Q: What does HSE06 give for a neutral vacant cadmium site (next to 4 S) in Cd6S4SeTe (#146) (24-atom cell) (remark: doubtful)?
A: The total spin moment ms of the cell is 0.250 Bohr magnetons and the highest spin moment of any atom is 0.082 Bohr magnetons.

Task: estimate the LDA result for the (100) surface plane of FeCo3Pd3 (#44) (4.0 Å film).
Answer: near-Fermi-level density of states (DOS, window half-width ≈ 0.2 eV) 1.263 states/eV per atom, spin polarisation in the vicinity of the Fermi level -74.79 % and highest spin moment of any atom 3.124 Bohr magnetons

Task: estimate the HSE06 result for a neutral vacant germanium site in Y4Pd3Ge (#25) (32-atom cell, from the pure elements) (remark: doubtful: it includes the strain energy of another functional's geometry).
Answer: E_form 2.1 eV

Task: estimate the HSE06 result for a strontium atom occupying a barium lattice site in Ba2IrPt3Ge4 (#115) (1 in 8).
Answer: substitution energy -0.3 eV